We ran HSE06-D3(BJ)//r²SCAN+rVV10 on the etch step (*Si)3Si• + COF2(g) → (*Si)3SiF + COF(g) (the dangling bond taking F from COF2) on Si(111) surface with each topmost Si atom bonded to one H atom (1.15 nm² surface cell) (remark: its k-points omit Γ, so the gap may be too wide) and found that its lowest unoccupied level of the slab (after the step, with any gaseous product gone, relative to vacuum) is -3.66 eV.
We ran HSE06-D3(BJ)//r²SCAN+rVV10 on the etch step (*O)SiF3 + CH3F(g) → *OCH3 + SiF4(g) (CH3F breaking the last Si-O back bond; once the site has reacted with 1 HF) on a-SiO₂ surface at a coverage of 4.1 F nm⁻² (reaction site: Si, initial bonds to F: 1.56, 1.57 and 1.57 Å, to O: 1.61 Å, bond broken: 1.61 Å, cell area: 1.45 nm²) (remark: one edge is a state of the slab's back; one patch of a glass that a learned potential made; one site of one small amorphous model; the surface is metastable, as it has a lower form) and found that its lowest unoccupied level of the slab (after the step, with any gaseous product gone, relative to vacuum) is -2.04 eV.